First-principles data

DFT-PBEsol predicts that omega-tungsten diboride has a density of electronic states g(E) within roughly 0.4 eV on either side of the Fermi level of 0.269 states/eV per atom. DFT-HSE06 gives vanadium-site manganese (Mn_V) in V2MoB6 (P6/mmm) (1 out of 6) (remark: doubtful: it includes the strain energy of another functional's geometry) a substitution energy E_sub of 1.99 eV. r2SCAN+D3(BJ)-ATM gives TaNbWSi6 (Fmm2) a heat of formation of -0.42 eV atom⁻¹. DFT (LDA) predicts that a sheet of ordered GeS0.5Se0.5 (Pmc21) (2-layer-thick film) has a directionally averaged hole effective mass (harmonic mean) of 0.199 m0. DFT-r2SCAN predicts that oxygen-site sulfur (S_O) (4-fold site) in bridgmanite (magnesium metasilicate) (Pnma) (1 out of 24) has a substitution energy E_sub of 6.60 eV. r2SCAN+rVV10+SOC gives TaW3Se6Te2 (P3m1) a density of electronic states g(E) within roughly 0.4 eV on either side of the Fermi level of 0.213 states/eV per atom. DFT-HSE06 predicts that a neutral Sb vacancy (6-fold site) in KV3Sb5 (P6/mmm) (27-atom cell) has a density of electronic states g(E) within roughly 0.4 eV on either side of the Fermi level of 0.389 states/eV per atom. DFT-PBEsol predicts that calcium-site hafnium (Hf_Ca) in Ca3InO (Pm-3m) (1 out of 21) has a substitution energy E_sub of 0.69 eV. TASK gives a (1 1 1)-oriented surface of Cs2ThCl6 (Fm-3m) (18.5-Å-thick slab) a CBM depth below vacuum of 1.65 eV. HSE06+D3(BJ) gives ordered WS1.5Te0.5 (P2/m) a computed band-gap energy of 1.14 eV. DFT-r2SCAN predicts that tin-site bismuth (Bi_Sn) in SnGe2N4 (I-42d) (1 out of 4) has a net spin magnetisation per cell of 0.926 μB and a largest local magnetic moment (spin contribution) of 0.157 μB. HSE06@PBE predicts that the (11-20) surface of InAlPSb (P3m1) (4.2 Å film) has a CBM depth below vacuum of 3.41 eV. DFT (LDA) gives a neutral aluminum vacancy (V_Al) (5-fold site) in La2CuGa4Al3 (P-4m2) (30 atoms per supercell) (remark: doubtful: the average over energy may be far from the value at the Fermi level itself, and can even change the other way) a density of electronic states g(E) within roughly 0.4 eV on either side of the Fermi level of 0.293 states/eV per atom. optB88-vdW gives a (0 1 0)-oriented surface of Fe4Co (Fmmm) (4.0-Å-thick slab) (remark: doubtful: it includes the strain energy of another functional's geometry) an E_surf of 2.79 J/m^2. DFT-PBEsol gives Mn2Co8AlIn5 (P2/m) a V/N of 13.3 A^3/atom. DFT-PBEsol gives a (1 0 0)-oriented surface of YMnNiGe2 (I-4m2) (8.0-Å-thick slab) a density of electronic states g(E) within roughly 0.2 eV on either side of the Fermi level of 0.776 states/eV per atom, a spin polarization near the Fermi level of -22.05 % and a largest local magnetic moment (spin contribution) of 3.315 μB. DFT-PBEsol predicts that Fe5W3B8 (C2) has a magnetic moment of 0.43 μ_B/atom. DFT-PBEsol gives a (1 1 0)-oriented surface of Ti2CoCu (P4mm) (6.4-Å-thick slab) an E_surf of 1.98 J/m^2. DFT-HSE06 predicts that a (1 0 0)-oriented surface of RaSr2F6 (I4/mmm) (4.2-Å-thick slab) has an average nearest-neighbour interatomic distance of 2.422 Å, a separation of the film's two opposite outermost atomic planes of 2.955 Å and a smallest interatomic separation of 2.348 Å. DD-r2SCANH gives GaAl2P2Sb (I-4m2) a computed width of the largest electronic gap close to EF of 1.779 eV and a computed energy gap between occupied and unoccupied states of 1.779 eV. PBE0 gives bromine-site tellurium (Te_Br) in RbBrCl2 (R-3m) (1 out of 12) (remark: doubtful) a computed width of the largest electronic gap close to EF of 1.922 eV. WC gives Ca2Ag (P-62m) (remark: doubtful: it includes the strain energy of another functional's geometry) a heat of formation of -0.23 eV atom⁻¹. DFT-HSE06 gives a (1 0 0)-oriented surface of Ta4AlSi (I422) (12.4-Å-thick slab) a work function of 3.71 eV. DFT-PBEsol predicts that Sc4Zr2Al2SiC (I4/mmm) has a V/N of 20.5 A^3/atom. DFT-PBEsol gives Zr2Ti2Zn2GaSi (C222) a volumetric mass density of 6.495 g/cm³, an average nearest-neighbour interatomic distance of 2.811 Å, an average nearest-neighbor distance around Ga (CN = 12) of 2.846 Å and an average nearest-neighbor distance around Si (CN = 12) of 2.838 Å. DFT-r2SCAN gives PdZn5 (P-62m) a heat of formation of -0.25 eV atom⁻¹. r2SCAN+rVV10 predicts that a (1 1 0)-oriented surface of AgCu5Zn4 (P4/mmm) (8.3-Å-thick slab) (remark: doubtful: the cells may differ in a second way, such as a distortion that only some of them made, so their differences needn't come from the stated change) has a work function of 4.60 eV. r2SCAN+D3(BJ) gives Ag substituting for As (6-fold site) in α-As2Te3 (C2/m) (1 in 12) a cell length a of 14.44 Å, a b of 4.006 Å, a lattice constant c of 9.993 Å, a ⟨d⟩ from the doped site to its 6 NNs of 2.899 Å and a change in average atomic volume of -1.566 %. DFT (LDA) predicts that SrZrSe3 (strontium zirconium selenide) (Pnma) (remark: doubtful: the gap is so narrow that the bands may be crossed or inverted) has a computed band-gap energy of 0.08 eV. DFT-r2SCAN gives Ag3AsO4 (silver arsenate) (R3c) (remark: doubtful: two programs disagree under PBEsol) an average nearest-neighbor distance around As (CN = 4) of 1.711 Å. DFT-PBEsol predicts that indium-site gold (Au_In) in InSb (indium antimonide) (P3m1) (1 out of 18) has a computed energy gap between occupied and unoccupied states of 0.000 eV. rev-vdW-DF2 predicts that a sheet of ScBiTe3 (R3m) (2-layer-thick film) has a computed band-gap energy of 0.33 eV.